rearranged form of fluorinated α-Al2O3(1-102), with terminal F and bridging F, after replacing 0.8 O per nm² by 2 F each, reaction O(surface) + 2 HF(g) → 2 F(surface) + H2O(g), 1.22 nm² cell by r2SCAN+rVV10 (remark: not checked against measurements; a rebuilt layer, which a real surface needn't reach) => coverage-averaged reaction energy, 0 → this coverage -1.85 eV